Calculated properties

## bare, unpassivated (110) In0.5Ga0.5As, surface As atom (bonded to 2 Ga and In, and to Cl of the adsorbate; 0.6 Å below the adsorbate-free surface's top heavy atom) beside reacted Cl2 (split into Cl (on In) and Cl (on As)), coverage 0.69 per nm²
r2SCAN ΔSCF on r2SCAN+rVV10 geometries results
remark: its lab check passed, but had no case like this; the alloy is an ordered stand-in; other products may be lower
As 3d5/2 binding energy shift relative to the substrate peak: 1.22 eV
As 3d5/2 BE shift from the substrate line (initial-state part only): 0.98 eV
relaxation contribution to the As 3d5/2 chemical shift with respect to the substrate peak: 0.24 eV

## bare, unpassivated (110) GaAs, surface As atom (bonded to 3 Ga and As; 0.2 Å below the adsorbate-free surface's top heavy atom) beside reacted N2O (split into N2 (with no bond to the surface) and O (on Ga)), coverage 0.74 per nm²
HSE06 ΔSCF on r2SCAN+rVV10 geometries results
remark: its lab check passed, but had no case like this; other products may be lower
As 3d5/2 binding energy shift relative to the substrate peak: 0.51 eV